{"formula": "clean (0001) surface of ruthenium", "case": "Cl atom (bonded to 3 Ru of the surface) of the adsorbed product of the step MoOCl4 → MoOCl3* + Cl*, surface coverage 0.99 nm⁻²", "xc": "PBEsol ΔSCF on r2SCAN+rVV10 geometries", "remark": "not checked against measurements; the product may have lower forms", "core-level Cl 2p3/2 binding-energy shift (relative to Cl bonded to Mo in gaseous MoOCl4, after adding the adsorbate-free surface's work function) [eV]": -1.69}
{"formula": "hydroxylated α-Al2O3(0001) (15.3 bridging OH/nm²)", "case": "Cl atom (in Cl2P; bonded to P; accepting an H bond from O; one of 2 alike) of reacted PCl3 (split into Cl2P (on O) and HCl (with H from the slab, with no bond to the surface)), surface coverage 0.73 nm⁻²", "xc": "PBEsol ΔSCF on r2SCAN+rVV10 geometries", "remark": "not checked against measurements; other products may be lower", "core-level Cl 2p3/2 binding-energy shift (relative to Cl bonded to P in gaseous PCl3) [eV]": -2.80}